At the PBEsol level, Ba2YSbO6 in R-3 shows a static dielectric constant of 26.0. Experimentally, Ba2YSbO6 (cubic, Fm-3m) has a static permittivity of 25. According to PBEsol, La3ZnAl3Si2 in P-62m has a density of states within about 0.2 eV of the Fermi level of 0.387 states/eV per atom, a shear modulus (Hill average) of 38.84 GPa, a Young's modulus (Hill average) of 99.54 GPa, an elastic constant C11 of 103.7 GPa, an elastic constant C12 of 56.36 GPa and an elastic constant C13 of 59.36 GPa. At the PBEsol level, CuScSe2 in I-42d shows an elastic constant C33 of 78.75 GPa, an elastic constant C44 of 10.63 GPa, a Poisson's ratio (Hill average) of 0.437, a longitudinal speed of sound in a polycrystal of 4.057 km/s, a transverse speed of sound in a polycrystal of 1.356 km/s and an elastic Debye temperature of 160.3 K. According to PBEsol, Sr2AlNbO6 (strontium aluminum niobate) in I4/m has a computed smallest direct gap of 3.049 eV. According to MACE-MPA-0 (machine-learned potential), AgNi2Co3 in P4/mmm (remark: without LO-TO splitting) has a highest zone-center phonon frequency of 232 cm-1. According to PBEsol, CrNi5 in Cmmm (on the lattice of WNi5) has a density of states within about 0.2 eV of the Fermi level of 1.642 states/eV per atom, a spin polarisation near the Fermi level of 27.81 % and a largest spin moment on one atom of 1.528 μB. According to RPA@r2SCAN, B3N2P in P3m1 has a formation energy of -0.53 eV/atom. At the PET-OMat-S (machine-learned potential) level, ScV2B6 in P6/mmm shows a shear modulus (Hill average) of 221.7 GPa, a Young's modulus (Hill average) of 510.2 GPa, an elastic constant C11 of 603.1 GPa, an elastic constant C12 of 79.83 GPa, an elastic constant C13 of 116.6 GPa and an elastic constant C33 of 390.5 GPa.